formula & space group & method & heat of formation [eV atom⁻¹] & experiment \\
\hline
CaNi3RhC & P6/mmm & r²SCAN+rVV10 & -0.14 & - \\
Ag2 Al1 Zn2 & C2/c, no. 15 & r²SCAN & -0.03 & - \\
Ba2 F2 Te1 & I4/mmm, no. 139 & r²SCAN+rVV10 & -3.40 & - \\
Mg1 Nd2 O6 Zr1 & P2$_{1}$/c, no. 14 & r²SCAN & -3.58 & - \\
InO(OH) (indium oxyhydroxide) & Pmn2$_{1}$, no. 31 & r²SCAN & -1.57 & - \\
Mn7Fe & Fm-3m & r²SCAN & 0.06 & - \\
Mo1 Os1 V2 & Fm$\bar{3}$m, no. 225 & r²SCAN & -0.37 & - \\
Bi1 Ca2 O6 V1 & Cmc2$_{1}$, no. 36 & r²SCAN+rVV10 & -2.75 & - \\
Al1 La3 Se6 & Cmc2$_{1}$, no. 36 & HSE & -1.98 & - \\
NiAuBi2 & P-3m1 & r²SCAN & -0.01 & - \\
F1 Mg8 Sb15 Sn8 & C2, no. 5 & HSEsol & -0.29 & - \\
ε-Cu$_{15}$Si$_{4}$ & - & r²SCAN & -0.08 & - \\
PbErCuSe3 & Pnma & r²SCAN & -1.18 & - \\
K1 S2 Zr1 & R$\bar{3}$m, no. 166 & r²SCAN & -1.76 & - \\
K16 Pb1 S16 Se8 Si7 & Cm, no. 8 & r²SCAN+rVV10 & -1.20 & - \\
LaSi$_{2}$ (lanthanum disilicide) & P6/mmm, no. 191 & r²SCAN & -0.67 & LaSi2 (I41/amd): formation enthalpy -183 kJ/mol (298 K) \\
S3 Si1 Tl2 & P$\bar{1}$, no. 2 & r²SCAN+rVV10 & -0.69 & - \\
Bi1 Mn1 Ni1 & F$\bar{4}$3m, no. 216 & r²SCAN & -0.11 & - \\
Hf5 N4 Sc1 & C2/m, no. 12 & r²SCAN & -1.59 & - \\
Mg15 O48 Si16 Zr1 & Cmm2, no. 35 & PBE0 & -2.65 & - \\
LiPrW2O8 & P-1 & r²SCAN & -2.72 & - \\
MnIn15Sb8P8 & C2 & r²SCANh & -0.30 & - \\
Ba2 Ge4 Ni5 & C2/m, no. 12 & r²SCAN+rVV10 & -0.48 & - \\
S2 Te3 Y4 & C2/m, no. 12 & r²SCAN & -1.90 & - \\
Ga2Te3 & Cc & r²SCAN+rVV10 & -0.38 & Ga2Te3 (α, F-43m): formation enthalpy -239 kJ/mol \\
As1 In2 S1 & P4/mmm, no. 123 & r²SCANh & -0.44 & - \\
Mg8Hg8Cd15ZnSe32 & P-4 & HSEsol & -0.80 & - \\
Nb5 W2 & R$\bar{3}$m, no. 166 & r²SCAN & -0.03 & - \\
LiNbO2 & P63/mmc & r²SCAN & -2.61 & - \\
Hf12 O32 Sn3 Ta1 & P1, no. 1 & r²SCAN0 & -3.39 & - \\
Co2 Fe1 Sn3 & Cmmm, no. 65 & r²SCAN & 0.06 & - \\
α-Bi2O3 & P21/c & r²SCAN & -1.28 & formation enthalpy -574 kJ/mol (monoclinic, 298 K) \\